Simulation summary

Calculations on the point defect Br_{S} (site 3 of 5) in Zr₂Sn₃S₅Se₅ (#156) (1 of 15 replaced) with PET-OMat-S (machine-learned potential) (remark: doubtful: it includes the strain energy of another functional's geometry) yield a substitution energy of -0.10 eV. With SevenNet-l3i5 (machine-learned potential), we obtain for the point defect Cl_{O} (site 2 of 3) in BaSrPtO₃ (#12) (1 of 18 replaced) a substitution energy of 1.28 eV. Calculations on the point defect Mo_{Fe} in Mn₃Fe₂Ge₃ (#193) (1 of 8 replaced) with DFT-HSE06 yield a substitution energy of -0.24 eV. With vdW-DF-C09, we obtain for the point defect Ge_{In} (site 5 of 5) in In₅SnSb₃Te (#1) (1 of 15 replaced) (remark: doubtful: it includes the strain energy of another functional's geometry) a substitution energy of 0.98 eV.